Relaxed structures from a DFT study of interstitial H near the interface of amorphous HfO2 on amorphous Al2O3

They can include metastable forms and reference structures, such as a clean host or a free molecule. Learned potentials proposed many of the starting structures, and made any amorphous part.

A periodic cell (Al52HHf40O158, charge +1), relaxed in HSE06:
251
Lattice="11 0 0 0 11 0 0 0 23.3476" pbc="T T T"
Al 3.321 7.154 0.005
O 0.755 4.52 0.142
Hf 0.063 6.556 0.21
Hf 1.183 9.501 0.337
Hf 4.678 2.313 0.439
O 2.4 0.179 0.525
O 9.665 3.092 0.506
O 3.767 5.444 0.522
O 7.157 7.272 0.602
Hf 8.159 1.864 0.794
Hf 4.526 9.989 0.925
Hf 8.103 8.941 1.05
O 10.097 8.251 1.124
O 1.75 7.608 1.168
O 4.434 7.795 1.33
O 8.59 0.003 1.457
O 7.471 4.995 1.574
O 0.979 1.943 1.674
O 6.332 9.813 1.737
Hf 5.372 5.81 1.838
O 4.39 1.165 2.007
O 5.049 3.768 2.005
O 10.221 5.689 2.019
Hf 0.077 3.785 2.14
O 0.889 9.844 2.354
O 7.042 1.756 2.641
O 3.441 9.921 2.586
Hf 2.316 0.69 2.725
Hf 2.96 7.975 3.035
O 1.641 4.392 3.06
Hf 10.725 8.232 3.114
O 8.46 9.018 3.126
Hf 8.428 5.269 3.317
Hf 7.406 10.865 3.295
O 3.968 6.24 3.375
O 9.533 3.497 3.515
O 6.606 6.479 3.494
Hf 5.256 2.591 3.658
O 1.274 7.117 3.693
O 3.433 1.794 4.128
O 9.427 6.955 4.184
O 7.088 4 4.323
O 1.198 0.84 4.425
O 8.902 0.56 4.496
Hf 2.553 5.2 4.611
Hf 7.475 7.967 4.71
O 6.352 9.785 4.671
O 4.483 4.147 4.762
O 3.239 8.589 4.895
O 10.785 9.106 4.923
Hf 8.357 2.523 5.051
O 6.379 1.664 5.244
Hf 10.694 0.052 5.458
O 1.894 3.535 5.593
Hf 5.705 5.639 5.59
O 7.736 6.096 5.762
O 5.776 7.654 5.857
Hf 2.484 1.559 6.028
Hf 4.631 9.332 5.991
O 4.129 0.315 6.117
O 1.288 6.078 6.054
Hf 10.477 7.205 6.108
O 10.247 2.051 6.161
H 4.352 3.446 6.155
O 10.042 5.107 6.162
O 8.586 8.653 6.194
O 3.789 5.965 6.415
O 1.347 10.986 6.787
O 8.109 3.191 6.915
O 4.297 2.915 6.999
Hf 0.637 4.159 7.043
Hf 5.65 1.237 7.23
O 0.873 8.231 7.324
O 9.871 10.626 7.401
O 7.707 0.828 7.544
O 6.231 5.016 7.46
Hf 8.402 5.126 7.479
Hf 2.518 7.013 7.631
Hf 7.912 9.84 7.588
O 5.869 10.146 7.655
O 1.573 2.403 7.818
O 3.68 8.742 7.805
O 9.534 6.962 7.869
Hf 9.422 1.816 8.08
O 10.075 3.818 8.427
O 1.536 5.364 8.396
Hf 0.61 9.966 8.389
O 3.89 0.838 8.671
Hf 4.961 4.155 8.775
O 5.978 2.394 8.928
O 10.957 0.818 9.369
O 4.175 5.964 9.38
O 8.367 9.249 9.377
Hf 4.256 9.948 9.407
O 8.352 5.484 9.531
Hf 2.224 1.707 9.611
O 3.202 3.566 9.638
O 2.116 10.384 9.72
O 2.228 7.347 9.916
Hf 9.406 7.346 9.878
O 10.973 8.702 9.929
O 8.857 2.207 9.995
O 5.764 8.495 10.022
Hf 2.201 5.281 10.293
O 5.841 10.963 10.407
Hf 9.577 4.074 10.526
O 0.811 3.831 10.558
O 5.644 4.013 10.797
Hf 5.607 1.889 10.883
Hf 4.529 7.207 10.94
O 10.5 6.065 11.014
Hf 7.236 9.626 11.079
O 3.715 1.56 11.248
O 3.61 9.019 11.237
Hf 10.176 0.88 11.304
Hf 1.501 8.922 11.368
O 8.358 7.891 11.503
O 1.283 1.479 11.566
O 8.223 0.303 11.766
O 3.194 5.98 12.019
O 6.138 6.518 12.043
O 10.171 2.739 12.102
O 8.243 4.455 12.055
Al 6.521 4.778 12.082
O 10.972 10.148 12.104
Al 0.874 3.209 12.224
Al 2.73 1.237 12.726
O 6.452 2.103 12.705
Al 10.733 6.288 12.773
O 1.097 7.472 12.82
Al 7.483 7.348 12.993
O 6.82 9.109 13.002
O 0.638 4.799 13.107
O 2.112 10.486 13.216
Al 8.102 1.347 13.337
O 2.224 2.924 13.366
O 4.239 0.661 13.632
O 9.059 6.352 13.567
Al 2.725 6.624 13.641
O 9.816 0.763 13.662
O 6.572 4.611 13.864
Al 0.323 10.695 13.879
Al 8.364 4.56 13.984
O 3.532 8.215 13.982
Al 5.608 1.563 14.199
O 8.619 2.824 14.29
Al 3.565 10.043 14.259
O 7.001 0.486 14.523
O 4.359 5.886 14.482
Al 1.5 4.106 14.683
O 6.741 7.325 14.745
Al 6.815 9.72 14.672
O 0.845 1.217 14.894
Al 10.205 2.134 14.912
Al 4.879 7.551 15.021
Al 5.37 4.63 15.133
O 1.932 5.856 15.077
O 10.802 9.652 15.207
O 10.81 3.828 15.342
O 5.156 9.517 15.29
O 5.207 2.82 15.391
O 8.209 9.191 15.62
O 8.409 5.216 15.799
O 3.065 10.842 15.772
Al 8.195 7.315 15.893
Al 2.176 1.367 16.038
O 2.383 3.216 15.988
O 9.966 7.092 16.207
O 9.621 1.223 16.311
Al 10.228 5.2 16.438
Al 9.307 10.427 16.351
Al 0.039 8.469 16.5
O 4.298 7.36 16.682
Al 2.255 6.271 16.814
O 5.835 4.905 16.878
Al 4.333 10.332 16.996
O 1.608 7.936 17.149
Al 5.497 2.421 17.161
O 5.3 0.746 17.342
Al 7.618 4.684 17.333
O 7.236 2.873 17.358
O 0.71 5.514 17.354
O 7.347 7.179 17.485
Al 8.495 1.671 17.556
O 10.338 9.714 17.627
O 8.004 10.993 17.607
O 2.48 1.57 17.743
Al 2.526 3.408 17.778
Al 5.606 7.642 17.808
O 9.576 4.401 17.941
O 3.178 5.194 17.897
O 5.511 9.358 18.014
O 2.951 10.089 18.194
O 4.397 3.189 18.412
Al 4.889 5.005 18.446
Al 2.109 8.677 18.679
Al 6.847 10.283 18.685
O 1.163 3.556 18.951
Al 0.148 5.053 19.028
O 9.109 2.076 19.127
O 7.606 5.147 19.073
Al 2.681 0.525 19.24
O 5.309 6.604 19.171
Al 10.687 10.399 19.225
Al 7.997 6.996 19.267
O 0.855 0.65 19.548
O 9.713 6.908 19.512
O 7.621 8.889 19.497
Al 8.807 3.86 19.583
O 0.671 9.009 19.664
O 3.046 7.94 19.947
O 1.108 6.267 19.961
O 6.693 0.448 20.095
Al 1.003 2.318 20.195
O 2.754 2.005 20.282
O 5.349 4.46 20.266
Al 3.974 3.233 20.375
Al 0.003 7.576 20.44
O 9.447 10.816 20.382
Al 8.254 1.304 20.523
O 10.259 4.24 20.542
O 3.78 10.658 20.532
Al 2.685 6.325 20.769
O 7.834 3.065 20.869
Al 5.723 6.114 20.97
O 7.257 7.012 20.998
O 2.981 4.55 21.113
Al 3.977 8.908 21.137
Al 5.272 0.34 21.249
Al 7.238 8.752 21.203
O 5.064 2.274 21.418
Al 6.377 3.517 21.638
O 5.654 9.401 21.572
O 4.321 6.984 21.709
O 0.477 2.425 21.904
Al 9.542 10.665 22.122
O 0.09 8.095 22.153
O 8.47 1.041 22.307
Al 10.373 3.878 22.341
O 6.392 5.125 22.405
O 1.948 6.355 22.426
O 8.401 9.335 22.411
O 9.45 5.547 22.721
O 3.128 8.974 22.789
Al 2.508 4.574 22.884
O 0.072 10.965 22.89
O 5.148 0.437 23.027
O 2.817 2.815 23.228
Al 1.335 1.567 23.278
O 6.605 2.758 23.311
Al 7.784 5.744 23.31

A periodic cell (Al52HHf40O158, net moment 1 μB), relaxed in HSE06:
251
Lattice="11 0 0 0 11 0 0 0 23.3476" pbc="T T T"
Al 3.331 7.159 0.026
O 0.76 4.531 0.134
Hf 0.054 6.567 0.23
Hf 1.187 9.516 0.333
Hf 4.675 2.303 0.421
O 2.385 0.187 0.486
O 9.677 3.093 0.501
O 3.77 5.437 0.53
O 7.146 7.294 0.567
Hf 8.169 1.865 0.803
Hf 4.519 10.004 0.971
O 10.059 8.235 1.135
Hf 8.072 8.963 1.099
O 1.74 7.627 1.171
O 4.426 7.772 1.368
O 8.535 10.997 1.448
O 7.458 5.004 1.556
O 0.977 1.956 1.653
O 6.29 9.79 1.827
O 4.345 1.116 1.946
Hf 5.367 5.755 1.864
O 5.035 3.717 2.002
O 10.207 5.659 1.991
Hf 0.093 3.79 2.141
O 0.789 9.937 2.306
O 7.135 1.849 2.644
O 3.334 9.883 2.562
Hf 2.279 0.682 2.707
O 1.65 4.419 3.071
Hf 2.962 7.928 3.065
Hf 10.684 8.341 3.124
O 8.429 9.012 3.159
Hf 8.455 5.278 3.283
O 3.984 6.184 3.407
Hf 7.306 10.93 3.373
O 9.57 3.511 3.513
O 6.636 6.471 3.507
Hf 5.294 2.425 3.624
O 1.219 7.228 3.699
O 3.421 1.727 4.106
O 9.455 6.947 4.176
O 1.188 0.841 4.421
O 7.144 4.042 4.353
O 8.917 0.613 4.518
Hf 2.642 5.083 4.647
O 4.531 4.048 4.793
Hf 7.526 7.948 4.756
O 3.315 8.584 4.891
O 10.765 9.154 4.948
O 6.544 9.806 4.974
Hf 8.394 2.564 5.064
O 6.45 1.708 5.308
Hf 10.68 0.089 5.456
O 1.914 3.458 5.594
Hf 5.766 5.577 5.564
O 7.775 6.094 5.807
O 5.782 7.599 5.834
Hf 2.516 1.506 6.019
O 1.342 6.018 6.026
Hf 4.691 9.304 6.032
O 4.176 0.294 6.131
H 4.408 3.396 6.143
O 10.069 5.056 6.134
Hf 10.525 7.159 6.079
O 10.305 2.087 6.204
O 8.681 8.54 6.264
O 3.833 5.896 6.422
O 1.37 10.961 6.779
O 4.324 2.888 7.013
O 8.148 3.172 6.958
Hf 0.644 4.103 7.03
Hf 5.684 1.231 7.236
O 0.923 8.198 7.295
O 9.878 10.625 7.396
O 6.264 4.983 7.461
Hf 8.439 5.107 7.488
Hf 7.91 9.82 7.527
O 7.722 0.81 7.58
Hf 2.556 6.96 7.612
O 5.867 10.133 7.732
O 1.606 2.368 7.827
O 3.712 8.696 7.815
O 9.657 6.862 7.883
Hf 9.433 1.799 8.094
O 1.562 5.325 8.382
Hf 0.623 9.933 8.355
O 10.107 3.809 8.451
O 3.908 0.825 8.703
Hf 4.973 4.137 8.753
O 5.998 2.384 8.941
O 8.348 9.198 9.319
O 10.974 0.79 9.373
O 4.18 5.949 9.363
Hf 4.278 9.931 9.407
O 8.354 5.473 9.54
Hf 2.238 1.679 9.612
O 3.22 3.542 9.647
O 2.123 10.349 9.705
O 2.23 7.319 9.923
Hf 9.42 7.326 9.856
O 10.978 8.687 9.909
O 8.88 2.196 10.008
O 5.774 8.475 10.037
Hf 2.213 5.255 10.282
Hf 9.593 4.066 10.529
O 5.837 10.945 10.452
O 0.819 3.822 10.57
O 5.647 4.008 10.797
Hf 5.596 1.881 10.883
Hf 4.531 7.185 10.933
O 10.507 6.055 11.016
Hf 7.256 9.608 11.054
O 3.612 8.992 11.238
Hf 10.194 0.867 11.3
O 3.712 1.55 11.269
Hf 1.506 8.898 11.343
O 8.376 7.882 11.492
O 1.286 1.467 11.577
O 8.245 0.282 11.755
O 3.203 5.958 12.022
O 6.147 6.51 12.039
O 10.178 2.727 12.112
O 8.252 4.446 12.057
Al 6.531 4.772 12.073
O 10.983 10.127 12.1
Al 0.879 3.199 12.231
Al 2.731 1.228 12.739
O 6.46 2.087 12.7
Al 10.739 6.28 12.771
O 1.107 7.459 12.821
Al 7.495 7.343 12.98
O 6.837 9.101 12.988
O 0.636 4.788 13.117
O 2.118 10.48 13.222
Al 8.111 1.332 13.323
O 2.226 2.917 13.375
O 9.066 6.347 13.566
Al 2.728 6.615 13.638
O 4.238 0.658 13.655
O 9.821 0.746 13.664
O 6.579 4.607 13.856
Al 0.331 10.678 13.872
Al 8.369 4.548 13.975
O 3.532 8.206 13.989
Al 5.619 1.553 14.2
O 8.622 2.811 14.286
Al 3.565 10.032 14.263
O 7.013 0.474 14.516
O 4.364 5.884 14.487
Al 1.503 4.093 14.687
O 6.747 7.322 14.738
Al 6.823 9.708 14.659
O 0.848 1.205 14.896
Al 10.208 2.119 14.908
Al 4.885 7.549 15.021
Al 5.38 4.63 15.126
O 1.937 5.843 15.08
O 10.81 9.639 15.207
O 10.814 3.813 15.347
O 5.165 9.51 15.282
O 5.216 2.826 15.375
O 8.217 9.182 15.613
O 8.412 5.207 15.792
O 3.051 10.811 15.78
Al 8.2 7.305 15.885
Al 2.179 1.348 16.041
O 2.386 3.201 15.992
O 9.971 7.082 16.204
O 9.62 1.211 16.309
Al 9.312 10.416 16.347
Al 10.227 5.186 16.436
Al 0.045 8.459 16.501
O 4.32 7.369 16.686
Al 2.243 6.256 16.816
O 5.841 4.895 16.875
Al 4.344 10.32 16.992
Al 5.495 2.426 17.144
O 1.615 7.927 17.151
O 5.28 0.756 17.28
Al 7.626 4.668 17.328
O 7.238 2.859 17.355
O 0.701 5.511 17.358
O 7.361 7.175 17.483
Al 8.495 1.656 17.557
O 10.344 9.705 17.625
O 8.008 10.976 17.609
O 2.469 1.555 17.747
Al 2.527 3.394 17.782
Al 5.623 7.644 17.813
O 9.567 4.383 17.928
O 3.179 5.188 17.889
O 5.538 9.365 18.02
O 2.968 10.078 18.202
O 4.394 3.183 18.401
Al 4.89 5 18.442
Al 2.119 8.668 18.683
Al 6.89 10.247 18.712
O 1.156 3.556 18.947
Al 0.141 5.061 19.038
O 9.123 2.061 19.122
O 7.61 5.136 19.065
Al 2.686 0.516 19.247
O 5.317 6.599 19.168
Al 10.69 10.387 19.229
Al 8.015 6.973 19.267
O 9.738 6.87 19.499
O 7.66 8.857 19.512
O 0.858 0.637 19.554
Al 8.808 3.846 19.575
O 0.673 8.994 19.659
O 1.123 6.261 19.967
O 3.054 7.938 19.954
O 6.702 0.44 20.084
Al 1 2.313 20.188
O 2.753 2.007 20.272
O 5.348 4.45 20.253
Al 3.975 3.23 20.38
Al 0.01 7.564 20.447
O 9.443 10.794 20.377
Al 8.262 1.294 20.521
O 10.251 4.24 20.537
O 3.779 10.657 20.541
O 7.823 3.052 20.844
Al 2.696 6.329 20.784
Al 5.727 6.1 20.968
O 7.273 6.982 20.996
O 2.987 4.552 21.114
Al 3.987 8.902 21.148
Al 5.287 0.317 21.249
Al 7.258 8.719 21.225
O 5.062 2.263 21.416
O 5.672 9.387 21.522
Al 6.382 3.5 21.641
O 4.333 6.976 21.713
O 0.475 2.434 21.892
Al 9.529 10.651 22.126
O 0.081 8.093 22.152
O 8.482 1.044 22.293
Al 10.373 3.889 22.345
O 6.393 5.11 22.393
O 1.96 6.366 22.435
O 8.393 9.33 22.431
O 9.447 5.553 22.712
O 3.158 8.972 22.802
Al 2.51 4.579 22.887
O 0.067 10.961 22.865
O 5.175 0.407 23.024
O 2.815 2.819 23.21
Al 1.33 1.574 23.26
O 6.611 2.741 23.3
Al 7.774 5.767 23.294

A periodic cell (Al52HHf40O158, net moment 1 μB), relaxed in HSE06:
251
Lattice="11 0 0 0 11 0 0 0 23.3476" pbc="T T T"
Al 3.346 7.15 0.028
O 0.764 4.526 0.132
Hf 0.067 6.564 0.22
Hf 4.68 2.306 0.413
Hf 1.191 9.507 0.353
O 2.388 0.179 0.505
O 9.68 3.098 0.499
O 3.78 5.427 0.533
O 7.187 7.302 0.561
Hf 8.178 1.859 0.79
Hf 4.541 10.006 0.963
O 10.112 8.256 1.138
Hf 8.11 8.967 1.099
O 1.758 7.616 1.183
O 8.566 0 1.443
O 4.449 7.756 1.375
O 7.465 5.009 1.564
O 0.974 1.947 1.661
O 6.318 9.796 1.8
O 4.365 1.115 1.94
Hf 5.381 5.738 1.868
O 5.042 3.711 2.014
O 10.225 5.685 2.003
Hf 0.084 3.785 2.134
O 0.838 9.897 2.343
O 7.149 1.842 2.623
O 3.38 9.887 2.569
Hf 2.283 0.673 2.723
O 1.648 4.404 3.053
Hf 3.014 7.929 3.056
Hf 10.742 8.26 3.131
O 8.451 9.007 3.155
Hf 8.449 5.282 3.304
O 4.016 6.161 3.437
Hf 7.329 10.927 3.364
O 9.565 3.521 3.516
O 6.639 6.484 3.505
Hf 5.309 2.371 3.592
O 1.303 7.133 3.702
O 3.431 1.725 4.104
O 9.47 6.945 4.192
O 1.191 0.856 4.428
O 7.126 4.045 4.352
O 8.932 0.605 4.512
Hf 2.543 5.177 4.629
Hf 7.526 7.967 4.746
O 4.492 4.02 4.822
O 3.322 8.573 4.887
O 10.811 9.125 4.935
O 6.505 9.796 4.913
Hf 8.392 2.557 5.063
O 6.462 1.682 5.271
Hf 10.698 0.076 5.456
O 1.9 3.51 5.583
Hf 5.76 5.616 5.574
H 4.368 3.543 5.738
O 7.769 6.107 5.797
O 5.79 7.614 5.856
Hf 2.537 1.557 6.046
Hf 4.682 9.314 6.038
O 4.162 0.29 6.123
O 1.304 6.049 6.056
Hf 10.491 7.186 6.123
O 10.29 2.086 6.197
O 10.048 5.08 6.158
O 8.672 8.588 6.246
O 3.811 5.898 6.411
O 1.376 10.986 6.794
O 8.128 3.179 6.948
O 4.318 2.862 6.99
Hf 0.626 4.114 7.037
Hf 5.65 1.263 7.215
O 0.909 8.205 7.325
O 9.881 10.632 7.4
O 6.251 5.011 7.457
Hf 8.414 5.112 7.501
O 7.713 0.822 7.572
Hf 2.551 6.961 7.644
Hf 7.903 9.838 7.55
O 5.862 10.139 7.721
O 1.593 2.393 7.828
O 3.701 8.701 7.821
O 9.596 6.901 7.897
Hf 9.423 1.802 8.091
O 10.08 3.813 8.449
O 1.531 5.326 8.393
Hf 0.623 9.946 8.366
Hf 4.894 4.085 8.647
O 3.884 0.82 8.707
O 5.988 2.397 8.93
O 4.132 5.931 9.307
O 8.348 9.23 9.342
O 10.979 0.805 9.376
Hf 4.275 9.938 9.415
O 8.349 5.479 9.549
Hf 2.216 1.673 9.618
O 3.188 3.531 9.667
O 2.115 10.348 9.725
O 2.218 7.315 9.922
Hf 9.407 7.339 9.879
O 10.971 8.693 9.919
O 8.875 2.19 10.009
O 5.771 8.475 10.025
Hf 2.192 5.247 10.29
Hf 9.576 4.066 10.532
O 5.828 10.96 10.45
O 0.79 3.821 10.574
O 5.607 4.014 10.787
Hf 5.569 1.911 10.874
Hf 4.525 7.162 10.886
O 10.497 6.06 11.023
Hf 7.236 9.621 11.064
O 3.614 8.97 11.231
Hf 10.183 0.867 11.303
O 3.692 1.537 11.269
Hf 1.504 8.898 11.348
O 8.358 7.891 11.502
O 1.269 1.468 11.587
O 8.238 0.283 11.765
O 3.2 5.965 12.013
O 6.131 6.51 12.026
O 10.16 2.725 12.121
O 8.233 4.444 12.053
Al 6.507 4.769 12.055
O 10.975 10.128 12.104
Al 0.861 3.198 12.236
Al 2.718 1.228 12.743
O 6.447 2.087 12.691
Al 10.73 6.282 12.777
O 1.101 7.457 12.825
Al 7.47 7.342 12.979
O 6.815 9.103 12.995
O 0.625 4.789 13.118
O 2.113 10.476 13.219
Al 8.101 1.338 13.322
O 2.218 2.922 13.373
O 9.052 6.346 13.565
Al 2.726 6.619 13.633
O 4.224 0.663 13.662
O 9.812 0.746 13.67
O 6.564 4.61 13.847
Al 0.324 10.678 13.871
Al 8.352 4.55 13.966
O 3.52 8.21 14.001
Al 5.609 1.559 14.194
O 8.612 2.814 14.288
Al 3.556 10.034 14.266
O 7.002 0.481 14.516
O 4.355 5.887 14.487
Al 1.499 4.094 14.685
O 6.737 7.317 14.739
Al 6.816 9.716 14.661
O 0.846 1.205 14.891
Al 10.201 2.121 14.905
Al 4.877 7.551 15.023
Al 5.373 4.633 15.122
O 1.932 5.844 15.076
O 10.807 9.639 15.207
O 10.811 3.811 15.348
O 5.159 9.514 15.29
O 5.211 2.829 15.375
O 8.212 9.181 15.608
O 8.406 5.208 15.79
O 3.044 10.809 15.784
Al 8.197 7.302 15.877
Al 2.175 1.348 16.04
O 2.382 3.201 15.992
O 9.97 7.081 16.2
O 9.62 1.21 16.308
Al 9.312 10.414 16.341
Al 10.225 5.185 16.433
Al 0.044 8.457 16.499
O 4.318 7.368 16.689
Al 2.242 6.256 16.812
O 5.838 4.897 16.873
Al 4.344 10.319 16.99
Al 5.492 2.426 17.142
O 1.614 7.926 17.151
O 5.276 0.757 17.286
Al 7.623 4.668 17.325
O 7.235 2.86 17.354
O 0.7 5.509 17.357
O 7.362 7.177 17.482
Al 8.492 1.655 17.552
O 10.342 9.704 17.623
O 8.006 10.976 17.604
O 2.47 1.556 17.747
Al 2.525 3.394 17.78
Al 5.625 7.644 17.811
O 9.568 4.383 17.927
O 3.177 5.188 17.888
O 5.539 9.364 18.021
O 2.971 10.075 18.204
O 4.394 3.185 18.403
Al 4.888 5.003 18.439
Al 2.124 8.664 18.683
Al 6.893 10.245 18.71
O 1.159 3.555 18.95
Al 0.142 5.06 19.035
O 9.123 2.061 19.116
O 7.61 5.137 19.062
Al 2.691 0.514 19.245
O 5.317 6.6 19.168
Al 10.696 10.386 19.223
Al 8.019 6.974 19.263
O 9.742 6.867 19.495
O 7.665 8.858 19.514
O 0.864 0.635 19.554
Al 8.81 3.845 19.57
O 0.676 8.992 19.655
O 1.127 6.256 19.97
O 3.055 7.937 19.961
O 6.706 0.439 20.082
Al 1.006 2.31 20.189
O 2.759 2.004 20.273
O 5.353 4.452 20.255
Al 3.98 3.229 20.375
Al 0.014 7.561 20.442
O 9.451 10.797 20.372
Al 8.267 1.293 20.515
O 10.253 4.237 20.535
O 3.784 10.653 20.543
O 7.827 3.051 20.841
Al 2.7 6.325 20.786
Al 5.734 6.101 20.966
O 7.28 6.983 20.992
O 2.991 4.548 21.117
Al 5.291 0.318 21.244
Al 7.267 8.719 21.228
Al 3.993 8.901 21.152
O 5.067 2.265 21.414
O 5.679 9.386 21.531
Al 6.387 3.505 21.637
O 4.34 6.974 21.716
O 0.478 2.427 21.894
O 0.091 8.084 22.148
Al 9.544 10.653 22.119
O 8.492 1.043 22.285
Al 10.38 3.886 22.339
O 6.402 5.113 22.396
O 1.971 6.362 22.441
O 8.413 9.33 22.425
O 9.458 5.55 22.714
O 3.168 8.966 22.813
Al 2.515 4.572 22.889
O 0.077 10.955 22.874
O 5.176 0.415 23.018
O 2.816 2.812 23.213
Al 1.331 1.564 23.268
O 6.617 2.745 23.297
Al 7.787 5.766 23.297
